Q: What does hybrid DFT (HSE06) give for RbCdInIBr5 (P1) (remark: doubtful)?
A: The directional harmonic mean hole mass ⟨1/m<sub>h</sub>*⟩⁻¹ is 2.725 m₀.

Task: estimate the r2SCAN-L result for ordered CsMg<sub>0.5</sub>Zn<sub>0.5</sub>AgS<sub>2</sub> (C222, #21) (remark: doubtful).
Answer: directional harmonic mean hole mass ⟨1/m<sub>h</sub>*⟩⁻¹ 0.815 m₀

Task: estimate the DFT-PBEsol result for KRbZrCl<sub>4</sub>Br<sub>2</sub> (I-4, #82) (remark: doubtful).
Answer: directional harmonic mean hole mass ⟨1/m<sub>h</sub>*⟩⁻¹ 2.072 m₀

Q: What does DFT-PBEsol give for a 2D sheet of ZrSHCl (R3m, #160) (layer count 2)?
A: The directional harmonic mean hole mass ⟨1/m<sub>h</sub>*⟩⁻¹ is 0.592 m₀.

Q: What does DFT (LDA) give for Ag<sub>2</sub>BiSbF<sub>8</sub> (I4/mmm, #139) (remark: doubtful)?
A: The directional harmonic mean hole mass ⟨1/m<sub>h</sub>*⟩⁻¹ is 5.050 m₀.

Task: estimate the DFT-PBEsol result for In<sub>5</sub>AlAs<sub>2</sub>P<sub>4</sub> (P1, #1).
Answer: directional harmonic mean hole mass ⟨1/m<sub>h</sub>*⟩⁻¹ 0.154 m₀ and E<sub>mix</sub> (ref. In<sub>5</sub>AlAs<sub>6</sub> and In<sub>5</sub>AlP<sub>6</sub>, both R3) 2.587 meV atom⁻¹

Q: What does DFT-PBEsol give for silver lanthanum molybdate (LaAgMo<sub>2</sub>O<sub>8</sub>) (I-4, #82)?
A: The directional harmonic mean hole mass ⟨1/m<sub>h</sub>*⟩⁻¹ is 5.127 m₀.

Task: estimate the MS-PBEl result for K<sub>2</sub>PtTe<sub>2</sub> (Immm, #71).
Answer: directional harmonic mean hole mass ⟨1/m<sub>h</sub>*⟩⁻¹ 1.466 m₀